DFT results

[DFT-r2SCAN] TlIn₃F₁₀ (Pmma, #51), neutral fluorine vacancy, 4i site at (0.04, 0, 0.32), F-rich conditions: formation energy = 4.92 eV
[DFT-r2SCAN] Cu4SiP8 (I41/a), neutral Cu vacancy, Cu-rich: formation energy = 1.02 eV
[DFT-r2SCAN] CrB-type NiB, neutral boron vacancy, B-rich: formation energy = 0.09 eV
[r2SCAN+rVV10] 2H-WSe₂, neutral tungsten vacancy, W-rich: formation energy = 5.43 eV
[r2SCAN+rVV10] NiPS₃ (C2/m, #12), neutral sulfur vacancy, Wyckoff 8j, x = 0.25, y = 0.33, z = 0.24, sulfur-rich growth: formation energy = 1.46 eV
[r2SCAN+rVV10] Zn2TeSe (P3m1), neutral Zn vacancy, site 1b at 1/3 2/3 0.47, Zn-rich: formation energy = 2.22 eV
[DFT-r2SCAN] Ca₅Au₃ (I4/mcm, #140), neutral calcium vacancy, 4c position, (x, y, z) = (0, 0, 0), calcium-rich environment: formation energy = 1.15 eV
[DFT-r2SCAN] Ba₂Zn₂As₂O (P6₃/mmc, #194), neutral oxygen vacancy, O-rich: formation energy = 4.30 eV
[DFT-r2SCAN] NiAs-type CuSn (P6₃/mmc, #194), neutral copper vacancy, Cu-rich: formation energy = 0.51 eV
[DFT-r2SCAN] Pt2Sc2O7 (Fd-3m), neutral Sc vacancy, Sc-rich: formation energy = 11.93 eV
[DFT-r2SCAN] Sc₄TaRh₅ (P4/mmm, #123), neutral rhodium vacancy, Wyckoff site 2h, x = 0.5, y = 0.5, z = 0.09, rhodium-rich growth: formation energy = 1.97 eV
[DFT-r2SCAN] α-RuP₄, neutral phosphorus vacancy, in the phosphorus-rich limit, 4e position at fractional coordinates 0.22, 0.19, 0.75: formation energy = 3.05 eV
[DFT-r2SCAN] LaRu3Si2 (P6/mmm), neutral Ru vacancy, Ru-rich: formation energy = 1.31 eV
[DFT-r2SCAN] ZrCuSn (Pnma, #62), neutral tin vacancy, Sn-rich (remark: ends as Cu on Sn's site beside a vacancy of Cu): formation energy = 1.69 eV
[DFT-r2SCAN] BaAgSF (P4/nmm, #129), neutral silver vacancy, Ag-rich: formation energy = 0.89 eV
[DFT-r2SCAN] Cr₃GaN (P-4m2, #115), neutral gallium vacancy, Ga-rich: formation energy = 1.72 eV
[DFT-r2SCAN] K2PbBe2F8 (R-3m), neutral F vacancy, site 18h at 0.16 0.84 0.57, F-rich: formation energy = 6.26 eV
[r2SCAN+rVV10] wurtzite CdSe (P6₃mc, #186), neutral selenium vacancy, Se-rich: formation energy = 2.98 eV
[DFT-r2SCAN] CoP (Pnma, #62), neutral phosphorus vacancy, P-rich: formation energy = 1.17 eV
[DFT-r2SCAN] Sc₆WO₁₂ (R-3, #148), neutral oxygen vacancy, 18f site at (0.02, 0.18, 0.88), O-rich conditions: formation energy = 6.01 eV
[DFT-r2SCAN] LaNiIn₄ (Cmcm, #63), neutral lanthanum vacancy, La-rich: formation energy = 3.01 eV
[DFT-r2SCAN] γ-Ba₄Ta₂O₉ (P6₃/m, #176), neutral oxygen vacancy, Wyckoff site 6h, x = 0.47, y = 0.05, z = 0.25, oxygen-rich growth: formation energy = 6.04 eV
[DFT-r2SCAN] Ru₂B₃ (P6₃/mmc, #194), neutral boron vacancy, B-rich chemical potential, lattice site 2c, frac. coords. [1/3, 2/3, 0.25]: formation energy = 0.69 eV
[DFT-r2SCAN] TiFeRuGe (F-43m, #216), neutral germanium vacancy, Ge-rich (remark: ends as Ru on Ge's site beside a vacancy of Ru): formation energy = 3.16 eV
[DFT-r2SCAN] Er₂RhSi₃ (P6₃/mmc, #194), neutral silicon vacancy, Si-rich: formation energy = 2.62 eV
[DFT-r2SCAN] Ni₂Rh₄Sn₂B (I4/mmm, #139), neutral boron vacancy, B-rich: formation energy = 1.64 eV
[DFT-r2SCAN] CaCuF₄ (I4/mcm, #140), neutral copper vacancy, Cu-rich: formation energy = 5.49 eV
[DFT-r2SCAN] L21 Ni₂MnAl, neutral manganese vacancy, Mn-rich (remark: ends as Ni on Mn's site beside a vacancy of Ni): formation energy = 1.69 eV
[DFT-r2SCAN] Al2Mo3O12 (Pbcn), neutral O vacancy, site 8d at 0.1 0.41 0.17, O-rich: formation energy = 5.22 eV
[DFT-r2SCAN] Co2Si-type Sr₂Ge, neutral germanium vacancy, Ge-rich: formation energy = 2.94 eV
[DFT-r2SCAN] LiNbO3-type ZnGeO3 (R3c), neutral O vacancy, O-rich: formation energy = 4.61 eV
[DFT-r2SCAN] Nb₂O₅ (P2₁2₁2₁, #19), neutral oxygen vacancy, Wyckoff position 4a at (0.14, 0.61, 0.39), O-rich limit: formation energy = 5.11 eV